Calculated properties

cuprite Cu₂O, +2.4% biaxial strain parallel to (110), zero out-of-plane strain / rigid-ion Morse (force field) / energy relative to the unstrained cell 9.986 meV/atom / mean in-plane stress, positive in tension 4.818 GPa
TiSnSr₂O₆ (I4/m), (100)-plane biaxial strain: -1.5% / PBE0 / computed smallest direct gap 5.599 eV
AlB₃P₄ (Imm2) / r2SCAN+D3(BJ) / density 2.297 g/cm³ / mean distance to the nearest neighbour 1.918 Å / lattice constant a 3.238 Å / lattice constant b 28.82 Å / lattice constant c 5.680 Å / mean distance from the P site to its first shell of neighbours 1.876 Å
Li₄TeO₅ (P1̄) / revPBE+D3(BJ) / computed smallest direct gap 3.155 eV
21R-SiC / PBE+D3(BJ) (remark: doubtful: it includes the strain energy of another functional's geometry) / energy of formation -0.30 eV/atom; vs experiment: SiC (cubic, F-43m): formation enthalpy = -66.9 kJ/mol (298 K)
Sn2S3Se (P3m1), -1.5% biaxial strain in the (11-20) plane / GLLB-SC / computed band gap 1.04 eV
HfSi₃C₂Ge₂ (P3m1) / rVV10 / density of states within about 0.2 eV of the Fermi level 0.319 states/eV per atom
delta-WN, (0001)-plane biaxial strain: +2% / PBE / strain normal to the (0001) plane -1.537 %
MoGeSi (I4mm), (001)-plane biaxial strain: +1.6% / LDA (remark: doubtful: the average over energy may be far from the value at the Fermi level itself, and can even change the other way) / density of states within about 0.2 eV of the Fermi level 0.110 states/eV per atom
AlCr₂B₂ MAB phase / PBE / volume 9.5 Å³/atom
Hg8S5Se3 (P3m1), -0.8% uniaxial strain along [0001] / Stillinger-Weber (force field) / energy relative to the unstrained cell 0.372 meV/atom / uniaxial stress, positive in tension -0.561 GPa
Ba2SrTi3O9 (Pm) / rigid-ion Morse (force field) (remark: doubtful) / volume 12.6 Å³/atom